DFT results

- orthorhombic IrSi (iridium monosilicide) in Pnma, mode I cleavage on (101), MnP-type structure, axes b < a < c, cut between atomic planes 0.98 Å apart, with Si outermost on both sides: PBEsol on rescaled r2SCAN geometries (remark: not checked against measurements) relaxed work of separation (both faces together, in the 1×1 cell) 4.12 J/m², rigid work of separation (both faces together, unrelaxed) 4.87 J/m², peak traction (in rigid separation, estimated at r2SCAN's peak opening) 36.6 GPa
- cubic Mo (molybdenum) in Im-3m, decohesion at a (100) layer of chromium atoms substituting for molybdenum, 2.52 Cr per nm² or 1 per 4 primitive cells of the plane, neutral cell, cut between atomic planes 1.58 Å apart: PBEsol on rescaled r2SCAN geometries (remark: not checked against measurements; may be of another magnetic state) relaxed work of separation (both faces together) 6.97 J/m²
- orthorhombic NiGe (nickel monogermanide) in Pnma, mode I cleavage on (001), MnP-type structure, axes b < a < c, cut between atomic planes 1.00 Å apart, with Ge outermost on both sides, reconstructed in a cell of 5.31 × 6.91 Å: DFT (r2SCAN) (remark: not checked against measurements) relaxed work of separation (both faces together, for the lowest structure found in r2SCAN) 2.95 J/m²
- cubic Pt (platinum) in Fm-3m, mode I cleavage on (311), with a stepped cut in a cell of 2.79 × 9.24 Å: PBEsol on rescaled r2SCAN geometries (remark: not checked against measurements) relaxed work of separation (both faces together, for the lowest structure found in r2SCAN) 4.33 J/m²
- cubic KTaO3 (potassium tantalum oxide) in Pm-3m, mode I cleavage on (100), cubic perovskite structure, with a stepped cut in a cell of 5.64 × 5.64 Å: HSE06 on r2SCAN geometries (remark: not checked against measurements; may depend on the slab's thickness) relaxed work of separation (both faces together, for the lowest structure found in r2SCAN) 2.10 J/m²
- CoAl in Pm-3m, cleavage on the (211) plane, with a stepped cut in a cell of 4.88 × 7.98 Å: RPBE on rescaled r2SCAN geometries (remark: not checked against measurements) relaxed work of separation (both faces together, for the lowest structure found in r2SCAN) 4.61 J/m²
- cubic InAs (indium monoarsenide) in F-43m, mode I cleavage on (100), cut between atomic planes 1.53 Å apart, with In outermost on one side and As on the other: r2SCAN+rVV10 on r2SCAN geometries (remark: not checked against measurements; the clean faces are a reconstruction, which may need heat to form; may depend on the slab's thickness) relaxed work of separation (both faces together, in the 1×1 cell) 2.81 J/m²
- tetragonal TiAl (titanium monoaluminide) in P4/mmm, mode I cleavage on (100), L10 structure, cut between atomic planes 1.99 Å apart, with Ti and Al outermost on both sides: RPBE on rescaled r2SCAN geometries (remark: not checked against measurements; may be of another magnetic state) relaxed work of separation (both faces together, in the 1×1 cell) 3.03 J/m², rigid work of separation (both faces together, unrelaxed) 3.05 J/m², peak traction (in rigid separation, estimated at r2SCAN's peak opening) 19.8 GPa
- orthorhombic Si2N2O (disilicon dinitride oxide) in Cmc21, mode I cleavage on (110), sinoite structure, axes c < b < a, cut between atomic planes 1.47 Å apart, with N outermost on both sides: HSE06 on r2SCAN geometries (remark: not checked against measurements) relaxed work of separation (both faces together, in the 1×1 cell) 4.02 J/m²
- orthorhombic PdSi (palladium monosilicide) in Pnma, mode I cleavage on (001), MnP-type structure, axes b < a < c, with a stepped cut in a cell of 6.56 × 6.56 Å at 116°: PBEsol on rescaled r2SCAN geometries (remark: not checked against measurements) relaxed work of separation (both faces together, for the lowest structure found in r2SCAN) 3.03 J/m²
- hexagonal ZrB2 (zirconium boride) in P6/mmm, mode I cleavage on (10-10), AlB2-type structure, cut between atomic planes 0.91 Å apart, with B outermost on one side and Zr on the other: PBEsol on rescaled r2SCAN geometries (remark: not checked against measurements; may be of another magnetic state) relaxed work of separation (both faces together, in the 1×1 cell) 8.43 J/m², rigid work of separation (both faces together, unrelaxed) 9.44 J/m², peak traction (in rigid separation, estimated at r2SCAN's peak opening) 56.8 GPa
- cubic Cu (copper) in Fm-3m, decohesion at a (111) layer of manganese atoms substituting for copper, 9.04 Mn per nm² or 1 per 2 primitive cells of the plane, neutral cell, cut between atomic planes 2.06 Å apart: r2SCAN+rVV10 on r2SCAN geometries (remark: not checked against measurements) relaxed work of separation (both faces together) 3.64 J/m²
- cubic Rh (metallic rhodium) in Fm-3m, decohesion at a (111) layer of tellurium atoms substituting for rhodium, 4.0 Te per nm² or 1 per 4 primitive cells of the plane, neutral cell, cut between atomic planes 2.19 Å apart: PBEsol on rescaled r2SCAN geometries (remark: not checked against measurements) relaxed work of separation (both faces together) 3.68 J/m²
- cubic AlSb (aluminium antimonide) in F-43m, mode I cleavage on (111), cut between atomic planes 2.67 Å apart, with Al outermost on one side and Sb on the other: HSE06 on r2SCAN geometries (remark: not checked against measurements; the clean faces are a reconstruction, which may need heat to form; may depend on the slab's thickness; may be of another magnetic state) relaxed work of separation (both faces together, in the 1×1 cell) 2.08 J/m²
- cubic ScN (scandium(III) nitride) in Fm-3m, mode I cleavage on (110), cut between atomic planes 1.59 Å apart, with Sc and N outermost on both sides: HSE06 on r2SCAN geometries (remark: not checked against measurements) relaxed work of separation (both faces together, in the 1×1 cell) 5.93 J/m²
- cubic RuTi in Pm-3m, mode I cleavage on (111), cut between atomic planes 0.89 Å apart, with Ti outermost on one side and Ru on the other: r2SCAN+rVV10 on r2SCAN geometries (remark: not checked against measurements; r2SCAN probably overstates the clean faces' magnetism) relaxed work of separation (both faces together, in the 1×1 cell) 6.83 J/m², rigid work of separation (both faces together, unrelaxed) 7.29 J/m², peak traction (in rigid separation, estimated at r2SCAN's peak opening) 40.4 GPa
- hexagonal Co (cobalt metal) in P63/mmc, decohesion at a (0001) layer of gold atoms substituting for cobalt, 4.78 Au per nm² or 1 per 4 primitive cells of the plane, neutral cell, cut between atomic planes 1.98 Å apart: r2SCAN+rVV10 on rescaled PBEsol geometries (remark: not checked against measurements) relaxed work of separation (both faces together) 4.15 J/m²
- cubic PbSe (lead monoselenide) in Fm-3m, mode I cleavage on (100), cut between atomic planes 3.09 Å apart, with Pb and Se outermost on both sides: HSE06 on r2SCAN geometries (remark: not checked against measurements) relaxed work of separation (both faces together, in the 1×1 cell) 0.399 J/m²
- rhombohedral Bi (elemental bismuth) in R-3m, mode I cleavage on (11-20), A7 structure, cut between atomic planes 2.27 Å apart: r2SCAN+rVV10 on r2SCAN geometries (remark: not checked against measurements; may depend on the slab's thickness) relaxed work of separation (both faces together, in the 1×1 cell) 1.22 J/m²
- tetragonal BaTiO3 (barium titanium oxide) in P4mm, mode I cleavage on (110), tetragonal perovskite structure, a cut that shares one atomic plane's atoms between the two sides, with O outermost on both sides: PBEsol on rescaled r2SCAN geometries (remark: not checked against measurements; in r2SCAN the structure is unstable, or nearly so, even before it's strained; may depend on the slab's thickness) relaxed work of separation (both faces together, in the 1×1 cell) 2.33 J/m²
- ZnS in P63mc, cleavage on the (0001) plane, wurtzite structure, with a stepped cut in a cell of 7.62 × 7.62 Å at 60°: PBEsol on rescaled r2SCAN geometries (remark: not checked against measurements; may depend on the slab's thickness) relaxed work of separation (both faces together, for the lowest structure found in r2SCAN) 1.46 J/m²
- IrAl3 in P63/mmc, cleavage on the (0001) plane, Na3As-type structure, cut between atomic planes 1.24 Å apart, with Al outermost on both sides: r2SCAN+rVV10 on r2SCAN geometries (remark: not checked against measurements; r2SCAN probably overstates the clean faces' magnetism; may depend on the slab's thickness) relaxed work of separation (both faces together, in the 1×1 cell) 3.33 J/m²
- hexagonal AlN (aluminium nitride) in P63mc, mode I cleavage on (10-14), wurtzite structure, cut between atomic planes 0.38 Å apart, with Al outermost on both sides: DFT (r2SCAN) (remark: not checked against measurements; the clean faces are a reconstruction, which may need heat to form; may depend on the slab's thickness) relaxed work of separation (both faces together, in the 1×1 cell) 6.10 J/m²
- cubic Si (elemental silicon) in Fd-3m, mode I cleavage on (310), a cut that shares one atomic plane's atoms between the two sides: r2SCAN+rVV10 on r2SCAN geometries (remark: not checked against measurements) relaxed work of separation (both faces together, in the 1×1 cell) 3.61 J/m²